LuTiSeO6 (P312, #149) (P = 8 GPa) was studied in DFT (PBE) (remark: doubtful: the average over energy may be far from the value at the Fermi level itself, and can even change the other way), where its DOS within ~0.2 eV of EF equals 0.474 states/eV per atom.